Calculated properties

Q: What does MACE-MPA-0 (machine-learned potential) give for lithium indium oxide (Pna21) (at a pressure of 4 GPa)?
A: The enthalpy difference with respect to the P-6m2 structure is -23.24 meV/atom.

Task: estimate the PET-OMat-S (machine-learned potential) result for ordered Hf0.5Zr0.5 (Pm-3m) (at a pressure of 3 GPa).
Answer: enthalpy difference with respect to the P-6m2 structure 134.9 meV/atom

Q: What does WC give for CoPt (Pm-3m) (at 4 GPa) (remark: doubtful: it includes the strain energy of another functional's geometry)?
A: The enthalpy difference with respect to the P-6m2 structure is 128.7 meV/atom.